Computed values

compound  symmetry  system  method  result
MnScGe  I4/mmm  (001)-oriented surface, 13.4 Å thin film  LDA  N(E) within ~0.2 eV of EF 0.835 states/eV per atom; spin polarization ratio near the Fermi energy -29.41 %; highest spin magnetic moment among all atomic sites 1.512 μ_B
RuTiZr₂N₄  P2₁/m  (010)-oriented surface, 4.8 Å thin film  r²SCAN  N(E) within ~0.2 eV of EF 0.393 states/eV per atom
Sc₂Ti₂CBi₂  I4/mmm  (001)-oriented surface, 7.4 Å thin film  r²SCAN  N(E) within ~0.2 eV of EF 0.730 states/eV per atom
Ti3Pd3Ge2Si  -  (10-10) film, about 11 Å thick (on the ordered crystal's own axes), with Pt for the outermost Ge  HSE06  N(E) within ~0.2 eV of EF 0.383 states/eV per atom; spin polarization ratio near the Fermi energy 34.06 %; highest spin magnetic moment among all atomic sites 1.006 μ_B